First-principles data

1. F in place of one Si atom in the top plane of the Si/Ti-terminated Ti5Si3(0001) surface, F relaxes off the site: r2SCAN+rVV10 on rescaled rev-vdW-DF2 geometries (remark: the same calculation in rev-vdW-DF2 missed its lab check on pure metals; the slab may have a lower magnetic state; metastable, as the impurity lies over 1 eV lower away from the site) ΔE for host + HF(g) → host with F replacing one Si + ½ H2(g) + Si(s) 0.12 eV
2. amorphous oxide of In and Ga in the atomic ratio 3:1, O atom (bonded to 4 In; 2.58 Å from the defect) at interstitial H (charge -1; as H on metal; nearest metals In at 1.8 Å, In at 2.2 Å, In at 2.5 Å, In at 3.0 Å and In at 3.1 Å): r2SCAN (remark: such values missed their lab check; a learned potential made the glass; usually not the lowest form at this charge) ¹⁷O NMR quadrupolar coupling parameter C_Q 3.08 MHz, asymmetry ηQ of the quadrupole coupling tensor 0.65